When Zr2Ga3 (Fdd2) (r2SCAN structure, axes c < a < b) is calculated with r2SCAN meta-GGA, the Fermi velocity averaged over the Fermi surface is 4.37 ×10⁵ m/s.
We ran r2SCAN meta-GGA on anti-CdI2-type dititanium oxide (#164) (DFT-r2SCAN optimised crystal structure) and found that its Fermi velocity averaged over the Fermi surface is 4.76 ×10⁵ m/s.
When skutterudite LaOs4As12 (DFT-r2SCAN optimised crystal structure) is calculated with HSE06 hybrid DFT, the Fermi velocity averaged over the Fermi surface is 3.25 ×10⁵ m/s.
When delafossite palladium cobaltate (#166) (DFT-r2SCAN optimised crystal structure) is calculated with HSE06 hybrid DFT, the Fermi velocity averaged over the Fermi surface is 10.4 ×10⁵ m/s.
We ran HSE06 hybrid DFT on LaPdSn (#62) (r²SCAN geometry, b < a < c setting) and found that its Fermi velocity averaged over the Fermi surface is 3.93 ×10⁵ m/s.
When NbPdSi (Pnma) (r2SCAN structure, axes b < a < c) is calculated with r2SCAN meta-GGA, the Fermi velocity averaged over the Fermi surface is 3.04 ×10⁵ m/s.
We ran r2SCAN meta-GGA on La2PBr2 (#164) (DFT-r2SCAN optimised crystal structure) (remark: without dispersion, so weakly bound layers or chains may lie too far apart) and found that its Fermi velocity averaged over the Fermi surface is 5.43 ×10⁵ m/s.
We ran LAK on RhZn13 (#12) (r2SCAN-relaxed structure, c < b < a) and found that its Fermi velocity averaged over the Fermi surface is 10.4 ×10⁵ m/s.
We ran DFT (PBEsol) on Ca5Ag3 (#140) (DFT-r2SCAN optimised crystal structure) and found that its Fermi velocity averaged over the Fermi surface is 4.23 ×10⁵ m/s.
We ran r2SCAN + SOC on HfRuSi (#46) (DFT-r2SCAN optimised structure, c_0 < a_0 < b_0) and found that its Fermi velocity averaged over the Fermi surface is 3.76 ×10⁵ m/s.
We ran r2SCAN + SOC on YAuAl (Pnma) (r2SCAN structure, axes b < a < c) and found that its Fermi velocity averaged over the Fermi surface is 4.37 ×10⁵ m/s.
We ran DFT (PBEsol) on C15 HfNi2 (#227) (DFT-r2SCAN optimised crystal structure) and found that its Fermi velocity averaged over the Fermi surface is 3.04 ×10⁵ m/s.
When CsCl-type MgAu (DFT-r2SCAN optimised crystal structure) is calculated with LAK, the Fermi velocity averaged over the Fermi surface is 14.8 ×10⁵ m/s.
When Lu5Tl3 (#193) (DFT-r2SCAN optimised crystal structure) is calculated with HSE06 hybrid DFT, the Fermi velocity averaged over the Fermi surface is 2.68 ×10⁵ m/s.
We ran DFT (PBEsol) on Ta6Ga5 (#194) (DFT-r2SCAN optimised crystal structure) and found that its Fermi velocity averaged over the Fermi surface is 3.23 ×10⁵ m/s.
When BaCuAs (#194) (DFT-r2SCAN optimised crystal structure) is calculated with r2SCAN meta-GGA (remark: without dispersion, so weakly bound layers or chains may lie too far apart; its Fermi surface is small, so slight doping could change this greatly; it has a gap, or nearly one, in some functional, so may be no metal), the Fermi velocity averaged over the Fermi surface is 3.47 ×10⁵ m/s.
We ran HSE06 hybrid DFT on MoTe2 (molybdenum ditelluride) (#11) (r²SCAN geometry, b < a < c setting) (remark: without dispersion, so weakly bound layers or chains may lie too far apart; its Fermi surface is small, so slight doping could change this greatly) and found that its Fermi velocity averaged over the Fermi surface is 3.09 ×10⁵ m/s.
When RhGe (Pnma) (r2SCAN structure, axes b < a < c) is calculated with r2SCAN meta-GGA, the Fermi velocity averaged over the Fermi surface is 4.81 ×10⁵ m/s.
We ran HSE06 hybrid DFT on A15 Nb3Ga (DFT-r2SCAN optimised crystal structure) (remark: the lattice has imaginary phonons at 295 K in one or more functionals) and found that its Fermi velocity averaged over the Fermi surface is 3.92 ×10⁵ m/s.
When Lu6MoSb2 (#189) (DFT-r2SCAN optimised crystal structure) is calculated with DFT (PBEsol) (remark: without dispersion, so weakly bound layers or chains may lie too far apart), the Fermi velocity averaged over the Fermi surface is 2.28 ×10⁵ m/s.
When C15 SrPd2 (DFT-r2SCAN optimised crystal structure) is calculated with r2SCAN meta-GGA, the Fermi velocity averaged over the Fermi surface is 5.29 ×10⁵ m/s.
We ran r2SCAN meta-GGA on pyrite copper disulfide (DFT-r2SCAN optimised crystal structure) and found that its Fermi velocity averaged over the Fermi surface is 5.10 ×10⁵ m/s.
When SrPd2Bi2 (#11) (r²SCAN geometry, b < a < c setting) is calculated with r2SCAN + SOC (remark: without dispersion, so weakly bound layers or chains may lie too far apart), the Fermi velocity averaged over the Fermi surface is 5.06 ×10⁵ m/s.
When CaNi2As2 (#139) (DFT-r2SCAN optimised crystal structure) is calculated with LAK, the Fermi velocity averaged over the Fermi surface is 5.71 ×10⁵ m/s.
When CaAuIn (Pnma) (r2SCAN structure, axes b < a < c) is calculated with LAK, the Fermi velocity averaged over the Fermi surface is 6.64 ×10⁵ m/s.
We ran LAK on orthorhombic palladium monogermanide (r²SCAN geometry, b < a < c setting) and found that its Fermi velocity averaged over the Fermi surface is 8.45 ×10⁵ m/s.
When Ir3Ge7 (#229) (DFT-r2SCAN optimised crystal structure) is calculated with HSE06 hybrid DFT (remark: its Fermi surface is small, so slight doping could change this greatly), the Fermi velocity averaged over the Fermi surface is 4.13 ×10⁵ m/s.
When Sr3Rh8B6 (Fmmm) (r2SCAN structure, axes a < b < c) is calculated with DFT (PBEsol), the Fermi velocity averaged over the Fermi surface is 4.58 ×10⁵ m/s.
When Heusler ScCu2In (#225) (DFT-r2SCAN optimised crystal structure) is calculated with HSE06 hybrid DFT, the Fermi velocity averaged over the Fermi surface is 7.84 ×10⁵ m/s.
We ran r2SCAN meta-GGA on K2SnBi (#57) (DFT-r2SCAN optimised structure, c_0 < a_0 < b_0) (remark: without dispersion, so weakly bound layers or chains may lie too far apart) and found that its Fermi velocity averaged over the Fermi surface is 7.92 ×10⁵ m/s.
When Os3Sn7 (#229) (DFT-r2SCAN optimised crystal structure) is calculated with r2SCAN + SOC, the Fermi velocity averaged over the Fermi surface is 2.26 ×10⁵ m/s.
We ran LAK on Ta2CrB2 (#127) (DFT-r2SCAN optimised crystal structure) and found that its Fermi velocity averaged over the Fermi surface is 3.57 ×10⁵ m/s.